CsIn2I3 [C2/c]; r2SCAN+rVV10; E_above_hull: 78 meV atom⁻¹; cohesive energy E_c: 2.61 eV per atom; ρ: 4.47 g/cm³; energy of formation including the spin-orbit interaction: -0.856 eV per atom
C13H9NOS [P21]; r2SCAN+rVV10; average Bader charge of C: 0.13 e; average Bader charge of H: 0.07 e; average Bader charge of O: -1.20 e; average Bader charge of N: -1.28 e; average Bader charge of S: 0.22 e
Sr₂SnSi₂ [No. 65]; r²SCAN; reflectivity for light of wavelength 450 nm: 45 %; reflectivity for light of wavelength 550 nm: 38 %; reflectivity for light of wavelength 633 nm: 42 %; reflectivity for light of wavelength 650 nm: 43 %
Co₂F₅ [No. 9]; r2SCAN+U; calculated E_g (direct): 1.08 eV
Sn₃TeSe₈ [No. 166]; r2SCAN+rVV10; volume: 27 Å³ per atom
BiInSeS₂ [No. 11]; HSE; calculated band gap: 1.8 eV
CrVO2Br2 [Pmm2]; HSE; magnitude of the largest Cr magnetic moment within atomic spheres: 2.49 Bohr magnetons; magnitude of the largest V magnetic moment within atomic spheres: 1.54 Bohr magnetons
LaZnInS₃ [No. 62]; r²SCAN; electron effective mass: 0.63 m_e